Simulation summary

We ran r2SCAN on diamond-structure Ge (Fd-3m) in which Se replaces 1.56% of the atoms (N_Se = 6.8×10²⁰ cm⁻³) (periodic array of neutral dopants, at the undoped r2SCAN lattice, no spin-orbit coupling, conduction band edge taken at L) (remark: not checked against measurements; its carriers are neither clearly free nor bound) and found that its shift of the valence band maximum on doping, referenced to the host atomic cores is -0.108 eV, its fraction of spectral weight preserved at the valence band edge is 95 %, its VBM weight on Se is 2.0 %, its doping-induced conduction band edge shift (aligned at the host cores) is -0.119 eV, its CBM spectral weight is 93 % and its percentage contribution of selenium to the conduction band minimum (CBM) is 1.7 %.
When a Ge-for-Si substitution adjacent to a Ga-for-Si substitution in low quartz (SiO2) (charge 0, spin 1/2, about C1 symmetry) is calculated with HSE06 (remark: HSE06, which gave the structure, may spread the hole too far), the total spin population on the Ga atoms is -0.01 electrons, the total spin population on the Ge atoms is -0.01 electrons, the total spin population on the O atoms is 1.02 electrons and the total spin population on the Si atoms is 0.00 electrons.
We ran r2SCAN ΔSCF on HSE06 geometries on an In atom (bonded to 5 O at 2.06 to 2.19 Å; 3.3 Å from the defect's centre; 1.3 Å into the amorphous In2O3 from the interface) at an O vacancy with 2 La in place of 2 Hf beside it (charge 0; 1.6 Å into the amorphous HfO2 from the interface) in a stack of a-HfO2 on a-In2O3 (remark: atoms' shifts narrowly missed their lab check; one small model of the interface; includes a wider rearrangement of the stack) and found that its change in the same atom's In 3d binding energy on introducing the defect is 0.27 eV.
When Al(CH3)3/Al3Ti(110) (Al-terminated, Al precoverage 17.1 nm⁻²) (1.4 nm² cell) is calculated with rev-vdW-DF2, the net QTAIM charge on the adsorbate is -0.23 e, the work function change upon adsorption, ΔΦ is -0.11 eV and the highest-frequency harmonic mode of the adsorbate is 3016 1/cm.
We ran r2SCAN on r2SCAN+rVV10 geometries on a surface Ru atom (bonded to 9 Ru, and to 2 C of the adsorbate; 0.1 Å above the adsorbate-free surface's top heavy atom; one of 2 alike) beside the adsorbed product of the step Ru(EtCp)2 → Ru(EtCp)* + EtCp* on bare Ru(0001) (coverage 0.99 per nm²) (remark: the product may have lower forms) and found that its ground-state Bader charge of Ru is 0.06 e and its final-state partial charge on Ru from Bader analysis, including the charge of the core hole is -0.23 e.
We ran r2SCAN+rVV10 on partially F-substituted Ge(100)-(2×1):Cl (one Cl per dimer atom, 3.1 Cl nm⁻² exchanged for F) (1.28 nm² cell) and found that its total number of ruptured back bonds in the cell is 0.
We ran ωB97X-D3(BJ) on the gas-phase adduct of Ru(CH2CHCH2)2 with CH3OH preceding oxidative addition to form RuH(CH2CHCH2)2(CH3O) (singlet) and found that its O-H bond length (bond that breaks during the reaction) is 0.96 angstrom, its MBO of the O–H bond that breaks in the reaction is 0.95, its separation of the ruthenium and oxygen atoms between which the reaction forms a bond is 2.21 angstrom, its Mayer bond order of the Ru–O bond formed in the reaction is 0.22, its separation of the ruthenium and hydrogen atoms between which the reaction forms a bond is 2.69 angstrom and its Mayer bond order of the Ru–H bond formed in the reaction is 0.00.
We ran HSE06 on an Ir-for-Zn substitution in ZnO (zinc oxide) (charge 0, spin 3/2, about C3v symmetry, nucleus: Zn with 4 O at 1.97 Å, 3.31 Å from the atom with the most spin, mean of 3 alike) (remark: the isotropic part lacks core polarization) and found that its zinc-67 hyperfine interaction along the principal axis of weakest coupling is -0.32 MHz, its middle ⁶⁷Zn A-tensor principal value (ordered by magnitude) is -0.50 MHz and its ⁶⁷Zn HFC tensor eigenvalue of greatest magnitude is -0.83 MHz.